DFT results

When Ba2HfNpO6 (#12) is calculated with r²SCAN shifted to the HSE06 gap, the refractive index nearly perpendicular to (100) at a wavelength of 589 nm is 2.02, the refractive index at 589 nm in a direction 4° from the b axis is 2.02 and the refractive index along the c axis at 589 nm is 2.03.
We ran r2SCAN on Au6Cu5Ge (#65) and found that its CIELAB lightness L* is 84, its a* value is 3, its CIELAB b* (+ yellow, − blue) is 8 and its CIELAB chroma is 8.
We ran r²SCAN+rVV10 shifted to the HSE06 gap on Ca2LaS6U (#146) and found that its refractive index in the long-wavelength limit is 2.30, its electronic contribution to the dielectric constant is 5.30, its n(589 nm) is 2.43, its optical birefringence (λ → ∞) is 0.000, its Δn(589 nm) is 0.006 and its Abbe number (νd) is 12.
When SrZn2Bi2 (P-3m1) is calculated with r²SCAN+rVV10, the Sr 4d projected DOS at the Fermi level (states/eV per Sr atom) is 0.012, the Zn 3d projected DOS at the Fermi level (states/eV per Zn atom) is 0.002, the Bi 6s projected DOS at the Fermi level (states/eV per Bi atom) is 0.003 and the Bi 6p projected DOS at the Fermi level (states/eV per Bi atom) is 0.090.
When B10La2Rh (#55) is calculated with r2SCAN, the n(B 2p) per atom summed over filled states is 2.4 and the band center ε_2p − EF of occupied B states is -4.85 eV.
When NaEuPt2P2 (P63/mmc) is calculated with r2SCAN, the N(EF) is 0.79 per eV per atom.
We ran r²SCAN+rVV10 on Br6KPuRb2 (#14) and found that its hull distance is 27 meV per atom, its cohesive energy is 3.51 eV atom⁻¹, its crystal density is 4.15 g/cm^3 and its formation energy per atom including spin-orbit coupling is -1.977 eV atom⁻¹.
We ran r2SCAN on SmCH (C2/m) and found that its Sm 5d projected DOS at the Fermi level (states/eV per Sm atom) is 0.42, its C 2p projected DOS at the Fermi level (states/eV per C atom) is 0.18 and its H 1s projected DOS at the Fermi level (states/eV per H atom) is 0.012.